DFT results

- Sr2MnAsO6 (I4/m, no. 87): r2SCAN+U electron occupation of the 2p subshell per oxygen atom 5.1, occupied O 2p band center relative to the valence band maximum -2.94 eV
- InGaCl3 (P2_1/c, no. 14): r2SCAN+rVV10 electron occupation of the 5s subshell per indium atom 1.9, occupied In 5s band center relative to the valence band maximum -1.88 eV, electron occupation of the 5p subshell per indium atom 0.7, electron occupation of the 4s subshell per gallium atom 1.0, occupied Ga 4s band center relative to the valence band maximum -6.74 eV, electron occupation of the 4p subshell per gallium atom 1.6
- Ba2Ru2Ge2N (C2/m, no. 12): r²SCAN electron occupation of the 4p subshell per germanium atom 3.1, normalized first moment of the occupied Ge 4p projected density of states about EF -2.65 eV, electron occupation of the 2p subshell per nitrogen atom 4.0, normalized first moment of the occupied N 2p projected density of states about EF -5.14 eV
- CuAlCr4S8 (F-43m, no. 216): r²SCAN electron occupation of the 3d subshell per copper atom 9.7, occupied Cu 3d band center relative to the valence band maximum -1.51 eV, electron occupation of the 3p subshell per aluminum atom 1.6, electron occupation of the 3d subshell per chromium atom 4.7, occupied Cr 3d band center relative to the valence band maximum -2.25 eV, electron occupation of the 3p subshell per sulfur atom 4.7
- C9H10BF3N3P (P2_1, no. 4): r2SCAN+rVV10 electron occupation of the 2p subshell per carbon atom 2.9, occupied C 2p band center relative to the valence band maximum -4.19 eV, electron occupation of the 1s subshell per hydrogen atom 0.7, occupied H 1s band center relative to the valence band maximum -5.12 eV, electron occupation of the 2p subshell per boron atom 1.0, occupied B 2p band center relative to the valence band maximum -5.73 eV
- CrMn4Al3 (P4/mmm, no. 123): r²SCAN electron occupation of the 3d subshell per chromium atom 5.0, normalized first moment of the occupied Cr 3d projected density of states about EF -2.56 eV, electron occupation of the 3d subshell per manganese atom 5.8, normalized first moment of the occupied Mn 3d projected density of states about EF -2.51 eV, electron occupation of the 3p subshell per aluminum atom 2.5, normalized first moment of the occupied Al 3p projected density of states about EF -3.62 eV
- iron oxyfluoride (FeOF) (Pnma, no. 62): r2SCAN+U electron occupation of the 3d subshell per iron atom 5.6, occupied Fe 3d band center relative to the valence band maximum -5.29 eV, electron occupation of the 2p subshell per oxygen atom 5.2, occupied O 2p band center relative to the valence band maximum -2.25 eV, electron occupation of the 2p subshell per fluorine atom 5.7, occupied F 2p band center relative to the valence band maximum -3.78 eV
- ordered Cs0.375Rb0.5K0.125F (R-3m, no. 166): r²SCAN electron occupation of the 5p subshell per cesium atom 5.9, occupied Cs 5p band center relative to the valence band maximum -5.25 eV, electron occupation of the 4p subshell per rubidium atom 6.0, occupied Rb 4p band center relative to the valence band maximum -7.59 eV, electron occupation of the 3p subshell per potassium atom 6.0, occupied K 3p band center relative to the valence band maximum -10.65 eV
- C10H18OS4 (P2_1, no. 4): r2SCAN+rVV10 electron occupation of the 3p subshell per sulfur atom 4.0, occupied S 3p band center relative to the valence band maximum -2.33 eV
- C8H10F2N6O3 (P-1, no. 2): r2SCAN+rVV10 electron occupation of the 2p subshell per nitrogen atom 3.8, occupied N 2p band center relative to the valence band maximum -5.37 eV, electron occupation of the 2p subshell per fluorine atom 5.2, occupied F 2p band center relative to the valence band maximum -6.30 eV
- C18H34MnN4O14 (P-1, no. 2): r2SCAN+rVV10 electron occupation of the 2p subshell per nitrogen atom 3.4, occupied N 2p band center relative to the valence band maximum -6.87 eV, electron occupation of the 1s subshell per hydrogen atom 0.5, occupied H 1s band center relative to the valence band maximum -7.72 eV, electron occupation of the 3d subshell per manganese atom 5.2, occupied Mn 3d band center relative to the valence band maximum -1.73 eV
- Ba3Se4I2 (C2/c, no. 15): r2SCAN+rVV10 electron occupation of the 5p subshell per barium atom 6.0, occupied Ba 5p band center relative to the valence band maximum -12.61 eV, electron occupation of the 4p subshell per selenium atom 4.8, occupied Se 4p band center relative to the valence band maximum -2.03 eV, electron occupation of the 5p subshell per iodine atom 5.7, occupied I 5p band center relative to the valence band maximum -2.24 eV
- Ca3PdAu2Sn3 (P-62m): r²SCAN electron occupation of the 4d subshell per palladium atom 9.4, normalized first moment of the occupied Pd 4d projected density of states about EF -3.44 eV, electron occupation of the 5d subshell per gold atom 9.8, normalized first moment of the occupied Au 5d projected density of states about EF -4.92 eV, electron occupation of the 5s subshell per tin atom 1.6, normalized first moment of the occupied Sn 5s projected density of states about EF -7.30 eV
- BaCdPH (R-3m, no. 166): r²SCAN electron occupation of the 5p subshell per barium atom 6.0, occupied Ba 5p band center relative to the valence band maximum -13.00 eV, electron occupation of the 4d subshell per cadmium atom 10, occupied Cd 4d band center relative to the valence band maximum -8.39 eV, electron occupation of the 3p subshell per phosphorus atom 4.8, occupied P 3p band center relative to the valence band maximum -1.52 eV
- Ti6In2N (I4/mmm, no. 139): r²SCAN electron occupation of the 3d subshell per titanium atom 2.8, normalized first moment of the occupied Ti 3d projected density of states about EF -1.39 eV, electron occupation of the 5s subshell per indium atom 1.2, normalized first moment of the occupied In 5s projected density of states about EF -6.48 eV, electron occupation of the 5p subshell per indium atom 2.7, normalized first moment of the occupied In 5p projected density of states about EF -2.44 eV
- C24H30N4NiO2 (P-1, no. 2): r2SCAN+rVV10 electron occupation of the 2p subshell per nitrogen atom 3.3, occupied N 2p band center relative to the valence band maximum -5.51 eV, electron occupation of the 1s subshell per hydrogen atom 0.7, occupied H 1s band center relative to the valence band maximum -6.22 eV, electron occupation of the 3d subshell per nickel atom 8.5, occupied Ni 3d band center relative to the valence band maximum -1.19 eV